First-principles data

Calculations on orthorhombic Sc-Pd-Ga compound ScPdGa [No. 62] with GGA-PBEsol yield a ρ of 7.26 g/cm^3, an energy above the lowest-energy combination of other phases of -43 meV per atom and a density of states at the Fermi energy of 0.48 per eV per atom.